Calculated properties

[DFT-r2SCAN] Au in #225, tensile loading in the [111] direction, uniaxial stress state: separation of the neighboring gold atoms pulled apart most under tensile loading to 0% strain = 2.917 Å, separation of the neighboring gold atoms pulled apart most under tensile loading to 1% strain = 2.932 Å, separation of the neighboring gold atoms pulled apart most under tensile loading to 2.5% strain = 2.956 Å, separation of the neighboring gold atoms pulled apart most under tensile loading to 5% strain = 2.998 Å